DFT results

When BaTe3 [P-42_1m] is calculated with r2SCAN, without spin-orbit coupling, averaged at 300 K, over all directions, the mean hole mass is 1.603 mₑ. When PtMg2 [I4/mcm] is calculated with r2SCAN, the net moment is 0.00 μB/atom. When Ti2O3 [C2/c] is calculated with r2SCAN+U, the shear modulus is 72 GPa and the Young's modulus is 191 GPa. In the lab, Ti2O3 (R-3c) shows a shear modulus of 94.5 GPa. When LaSbS3 [P21/c] is calculated with AMSET (on r2SCAN's bands), the mobility of electrons in the photodiode is 7.1 cm²/(V s) and the mobility of holes in the photodiode is 17.5 cm²/(V s). When Al3Ni4Mn [R-3m] is calculated with r2SCAN, the volume is 11.8 Å³/atom. We ran LDA on MoHfSb4(20-3) surface [Cm] and found that its surface energy is 1.16 J/m2. We ran r2SCAN+rVV10 on YSc(BO3)2 [R-3] and found that its shear modulus is 71 GPa and its Young's modulus is 185 GPa. When In3Cu2Y3 [P-62m] is calculated with r2SCAN+rVV10, the energy of formation is -0.49 eV/atom. When Cs2SnAs2 [Ibam] (temperature: 300) is calculated with Boltzmann equation in the hybrid HSE06, the mean lattice thermal conductivity at 300 K by the Boltzmann equation in HSE06 is 0.65 W/(m K), the lattice thermal conductivity in its worst direction at 300 K by the Boltzmann equation in HSE06 is 0.29 W/(m K), the ratio of the best direction's lattice thermal conductivity to the worst's at 300 K by the Boltzmann equation in HSE06 is 4.37, the mean width of the phonons, as a share of their frequency, at 300 K by the Boltzmann equation in HSE06 is 4.56 % and the share of the lattice thermal conductivity that is tunnelling between modes at 300 K by the Boltzmann equation in HSE06 is 10.75 %. When Rh2Sr3 [Cmmm] is calculated with r2SCAN, the largest atomic moment is 0.29 μB, the magnetisation is 0.04 T, the size of the spin polarisation at Fermi level is 0.00 % and the lead of parallel spins over the best other order is 5 meV per magnetic atom. We ran r2SCAN on HoNiCu4 [Cmmm] and found that its ratio of the second-greatest to the greatest of the three principal plasma energies is 0.64, its share of sunlight that a flat surface absorbs is 30 %, its transmittance of daylight through a film 200 nm thick is 0.00 %, its plasmonic quality −ε1/ε2 at 555 nm is 0.85, its reflectance at 555 nm is 68 % and its contrast of the reflectance between polarisations at 555 nm is 8 points. We ran r2SCAN+rVV10 on Pd2In3 [P-3m1] and found that its density is 9.41 g/cm³, its energy above competing phases is -37 meV/atom, its cohesive energy is 3.92 eV/atom and its states at Fermi level is 0.26 per eV per atom. When Co4La8Sr [I4/m] is calculated with r2SCAN, from the optical spectrum, the plasma energy of the free electrons is 2.22 eV. We ran r2SCAN+rVV10 on CoTmC [P4_2/mmc] (remark: 4f moments left out) and found that its net moment is 0.00 μB/atom. We ran r2SCAN+DMFT at 600 K with a fixed double counting, paramagnetic, with an assumed rate for phonons on Co2NbGa [Fm-3m] and found that its resistivity at 600 K by DMFT is 143 μΩ cm. When Sc3BiS6 [Fdd2] (temperature: 300) is calculated with r2SCAN+rVV10, the lattice thermal conductivity along c at 300 K by the Boltzmann equation in r2SCAN is 2.08 W/(m K).